First-principles data

| compound | symmetry | case | theory | remark | result |
|---|---|---|---|---|---|
| tetragonal AlMoV$_2$ | P4$_2$/mmc | -0.5% uniaxial strain along [110] | MACE-MPA-0 (machine-learned potential) | - | energy relative to the unstrained cell 0.193 meV/atom; uniaxial stress, positive in tension -0.832 GPa |
| Ag2HgSiSe2Te2 | Pm | -1.2% uniaxial strain along [001] | PBEsol | - | energy relative to the unstrained cell 0.492 meV/atom; uniaxial stress, positive in tension -0.454 GPa |
| Sr2Au10AlGa | P-4m2 | -3% uniaxial strain along [001], other dimensions held | PBEsol | doubtful | energy relative to the unstrained cell 12.16 meV/atom |
| hexagonal InPbSb | P6$_3$mc | +3% biaxial strain in the (0001) plane, other dimensions held | TM | - | energy relative to the unstrained cell 13.98 meV/atom; mean in-plane stress, positive in tension 2.249 GPa |
| Pd2AuTe6 | P-31m | -2.4% biaxial strain in the (0001) plane | r2SCAN+rVV10 | - | energy relative to the unstrained cell 11.46 meV/atom; mean in-plane stress, positive in tension -3.097 GPa |
| orthorhombic BaO$_3$Ti | - | +3.6% shear strain between [001] and [010] | r2SCAN | - | energy relative to the unstrained cell 1.028 meV/atom; shear stress 0.528 GPa |
| rhombohedral AgSbSn$_2$ | R-3m | -1.5% biaxial strain in the (0001) plane, other dimensions held | MACE-MPA-0 (machine-learned potential) | - | energy relative to the unstrained cell 3.295 meV/atom; mean in-plane stress, positive in tension -1.363 GPa |
| tetragonal Pb$_2$SSe | P4/mmm | +1.5% shear strain between [001] and [110] | OFR2 | - | energy relative to the unstrained cell 0.345 meV/atom; shear stress 0.276 GPa |